YGdO₃ (space group Pnma) / r2SCAN / O 2p orbital occupancy per atom 4.9 / centroid of the occupied O 2p PDOS (E_VBM = 0) -1.35 eV
W₃U₂Si₄ (space group P2₁/c) / r2SCAN / U 6d orbital occupancy per atom 3.1 / barycentre of the filled part of the U 6d band referenced to the Fermi energy -3.56 eV / U 5f orbital occupancy per atom 2.9 / barycentre of the filled part of the U 5f band referenced to the Fermi energy -0.82 eV / W 5d orbital occupancy per atom 5.1 / barycentre of the filled part of the W 5d band referenced to the Fermi energy -2.81 eV
Zn₁₁AgMg₁₇ (space group Cm) / r2SCAN / Ag 4d orbital occupancy per atom 9.9 / barycentre of the filled part of the Ag 4d band referenced to the Fermi energy -5.59 eV / Zn 3d orbital occupancy per atom 10 / barycentre of the filled part of the Zn 3d band referenced to the Fermi energy -7.68 eV
GaLa₃O₆ (space group Cmc2₁) / r2SCAN / Ga 4p orbital occupancy per atom 0.8 / centroid of the occupied Ga 4p PDOS (E_VBM = 0) -2.54 eV / O 2p orbital occupancy per atom 4.8 / centroid of the occupied O 2p PDOS (E_VBM = 0) -1.29 eV
NpSr₂Rb₃Se₆ (space group C2/m) / r²SCAN+rVV10 / Rb 4p orbital occupancy per atom 6.0 / centroid of the occupied Rb 4p PDOS (E_VBM = 0) -10.38 eV / Np 6d orbital occupancy per atom 2.5 / Np 5f orbital occupancy per atom 3.9 / centroid of the occupied Np 5f PDOS (E_VBM = 0) -0.88 eV / Se 4p orbital occupancy per atom 5.0
La₃Se₂S (space group I4/mmm) / r²SCAN+rVV10 / La 5d orbital occupancy per atom 2.1 / La 4f orbital occupancy per atom 0.2 / barycentre of the filled part of the La 4f band referenced to the Fermi energy -2.30 eV / Se 4p orbital occupancy per atom 4.4 / barycentre of the filled part of the Se 4p band referenced to the Fermi energy -4.47 eV / S 3p orbital occupancy per atom 4.5
C13H14ClN3O3 (space group P-1) / r²SCAN+rVV10 / N 2p orbital occupancy per atom 3.4 / centroid of the occupied N 2p PDOS (E_VBM = 0) -4.65 eV / Cl 3p orbital occupancy per atom 5.0 / centroid of the occupied Cl 3p PDOS (E_VBM = 0) -3.27 eV
ZnCo₂La (space group R3̄m) / r2SCAN / Zn 3d orbital occupancy per atom 9.9 / barycentre of the filled part of the Zn 3d band referenced to the Fermi energy -7.41 eV
ZnCuPtTa (space group F4̄3m) / r2SCAN / Zn 3d orbital occupancy per atom 10 / barycentre of the filled part of the Zn 3d band referenced to the Fermi energy -7.46 eV
TiZr₆Sb₂ (space group P6̄2m) / r2SCAN / Zr 4d orbital occupancy per atom 3.1 / barycentre of the filled part of the Zr 4d band referenced to the Fermi energy -1.64 eV / Ti 3d orbital occupancy per atom 3.0 / barycentre of the filled part of the Ti 3d band referenced to the Fermi energy -1.34 eV / Sb 5s orbital occupancy per atom 1.5 / barycentre of the filled part of the Sb 5s band referenced to the Fermi energy -10.29 eV
ZnYF₅ (space group C2/c) / r2SCAN / Y 4d orbital occupancy per atom 0.9 / centroid of the occupied Y 4d PDOS (E_VBM = 0) -3.20 eV / Zn 3d orbital occupancy per atom 10 / centroid of the occupied Zn 3d PDOS (E_VBM = 0) -2.83 eV / F 2p orbital occupancy per atom 5.7 / centroid of the occupied F 2p PDOS (E_VBM = 0) -2.64 eV
SrNi2Si (space group P63/mmc) / r2SCAN / Ni 3d orbital occupancy per atom 9.0 / barycentre of the filled part of the Ni 3d band referenced to the Fermi energy -1.97 eV / Si 3p orbital occupancy per atom 3.5 / barycentre of the filled part of the Si 3p band referenced to the Fermi energy -3.46 eV